First-principles data

PET-OMat-S (machine-learned potential) predicts that W5Ta in Cmmm has a shear modulus (Hill average) of 119.5 GPa, a Young's modulus (Hill average) of 313.1 GPa, a Poisson's ratio (Hill average) of 0.311, a longitudinal speed of sound in a polycrystal of 4.847 km/s, a transverse speed of sound in a polycrystal of 2.541 km/s and an elastic Debye temperature of 332.7 K.